Simulation summary

formula  space group  case  method  remark  result  experiment
Cs<sub>2</sub>Sc<sub>2</sub>Bi<sub>2</sub>S  I4/mmm  -  hybrid DFT (HSE06)  doubtful: it includes the strain energy of another functional's geometry  ΔE<sub>f</sub> -1.10 eV per atom  -
orthorhombic lead dichloride  -  under +1.5% shear between [010] and [100]  DFT (r2SCAN)  -  lowest zone-center optical phonon frequency (negative if imaginary) 24.54 cm^-1; relative permittivity ε<sub>r</sub> (electronic contribution, averaged over directions) 4.556; direction-averaged n(0) 2.134  unstrained PbCl2 (Pnma): electronic permittivity 4.5 (square of refractive index); unstrained PbCl2 (cotunnite, Pnma): refractive index 2.2172 (at 589 nm)
Sc3GaAl4N8  Cm  +1% biaxial strain in the (010) plane  DFT (PBEsol)  -  calculated electronic band gap 3.07 eV  -
Mn<sub>2</sub>Rh<sub>3</sub>P  P-3m1  -  PET-OMat-S (machine-learned potential)  -  ΔE<sub>f</sub> -0.29 eV per atom  -
Mo<sub>3</sub>GaC<sub>2</sub>  P6<sub>3</sub>/mmc  -  PET-OMAD-S (machine-learned potential)  without LO-TO splitting  highest-frequency Γ mode without LO–TO splitting 662 cm^-1  -
TaGe  P6<sub>3</sub>/mmc  -  DFT (PBEsol)  -  mean atomic volume 16.5 A^3/atom  -
Y<sub>3</sub>Rh<sub>2</sub>PtIn<sub>3</sub>  P-62m  -  PET-OMat-S (machine-learned potential)  -  lowest zone-center optical phonon frequency (negative if imaginary) 69.60 cm^-1  -
Ti2MnIr2PdAl2  P-4m2  +2.4% biaxial strain in the (001) plane  r²SCAN+rVV10  -  electronic density of states near the Fermi level (within about 0.2 eV) 0.324 states/eV per atom  -
SnGe5  Cm  -  DFT (r2SCAN)  doubtful: the cell may not be fully relaxed  mean atomic volume 24.8 A^3/atom  -
NiZrGeAs  P4/nmm  at 8 GPa  DFT (PBEsol)  -  calculated electronic band gap 0.00 eV  -
Ta3NbCo8Ga4  Pm-3m  spins alternating (111) planes  DFT (r2SCAN)  -  electronic density of states near the Fermi level (within about 0.4 eV) 0.973 states/eV per atom; maximum local spin moment 0.531 Bohr magnetons  -
LiRu<sub>2</sub>P  Cmcm  -  DFT (r2SCAN)  -  electronic density of states near the Fermi level (within about 0.2 eV) 0.354 states/eV per atom  -
TaVO<sub>4</sub>  Pmn2<sub>1</sub>  using the TaNbO<sub>4</sub> cell parameters  DFT (PBEsol)  -  magnetic moment 0.31 μB/atom  -
PrMo<sub>2</sub>Si<sub>2</sub>C  P4/mmm  -  r²SCAN+rVV10  4f levels left out  calculated electronic band gap 0.00 eV  -
FeCoNi<sub>2</sub>  I4/mmm  -2.4% isotropic strain within the (001) plane  PBEsol+DMFT  -  largest lasting magnetic moment of any d shell in the paramagnetic regime 2.222 Bohr magnetons; highest instantaneous on-site magnetic moment of the d electrons 2.571 Bohr magnetons  -
Ta<sub>4</sub>VFe  C2/m  -  DFT (PBEsol)  -  electronic density of states near the Fermi level (within about 0.2 eV) 0.834 states/eV per atom; maximum local spin moment 0.166 Bohr magnetons  -